Computed values

formula  theory  remark  result
Mo_W in free-standing monolayer 2H-WSe₂ under 2% biaxial compressive strain  rev-vdW-DF2  not checked against measurements  neutral-defect formation energy versus bcc Mo and bcc W -0.38 eV
intralayer interstitial W in free-standing monolayer MoS₂ (2H phase)  r2SCAN+rVV10  the same atoms are lower as another defect; not checked against measurements  zero-charge defect formation energy, bcc tungsten metal reservoir 4.87 eV
Zn-for-Hf substitution in a freestanding 1T-phase HfS₂ monolayer  r2SCAN+rVV10  a lower bound, as the guest's own compounds aren't counted; not checked against measurements  formation energy E_f of the neutral defect in the Hf-rich limit, relative to hcp Zn 5.75 eV; formation energy E_f of the neutral defect in the S-rich limit, relative to hcp Zn 0.54 eV
Bi on Mo's site in free-standing monolayer 2H-MoSe2  HSE06 hybrid DFT  a lower bound, as the guest's own compounds aren't counted; not checked against measurements  formation enthalpy of the neutral defect in the Mo-rich limit, with the Bi chemical potential set by solid Bi 5.65 eV; formation enthalpy of the neutral defect in the Se-rich limit, with the Bi chemical potential set by solid Bi 3.34 eV
In-adatom defect on free-standing monolayer PdSe₂ in the pentagonal phase  r2SCAN+rVV10  not checked against measurements  ΔHf (neutral, Δμ_In = 0, bulk In reference) 0.62 eV
Zr_S in free-standing monolayer 2H-WS₂  HSE06 hybrid DFT  not checked against measurements  neutral formation energy referenced to hcp Zr and α-S 2.71 eV
Cr on Mo's site in free-standing monolayer MoSSe (Janus 2H)  HSE06 hybrid DFT  a hybrid suits the metal reservoir poorly; not checked against measurements  neutral-defect formation energy versus bcc Cr and bcc Mo 1.66 eV
Si adsorbed on free-standing single-layer InSe  rev-vdW-DF2  the same atoms are lower as another defect; not checked against measurements  formation energy when neutral (from diamond-structure Si) 2.89 eV